Within GGA-PBEsol, Ti incorporated on the Ni sublattice in NiSi2 (nickel disilicide) in Fm-3m (remark: not checked against measurements; the real crystal may never be dilute in its defects; only metastable, as the same atoms are lower as a pair) is found to have a formation energy relative to that of Ti's most stable site (extreme Si-rich limit, where a native defect costs no energy) of 0.50 eV.